Computed values

Within HSE06, monoclinic Ca2Au3Ga (space group Cm) is found to have a calculated energy band gap of 0.0 eV. Within HSE06, Mg4Rh2SnGe (space group P-6m2) is found to have an electronic DOS in a window of about ±0.2 eV centered on the Fermi energy of 0.261 states/eV per atom. Within optPBE-vdW, trigonal Fe2Co (space group P-3m1) is found to have a ΔHf of 0.0 eV/atom. rhombohedral Ga4AlNSb4 (space group R3m) was studied in TPSS, where its electronic DOS in a window of about ±0.2 eV centered on the Fermi energy equals 0.135 states/eV per atom.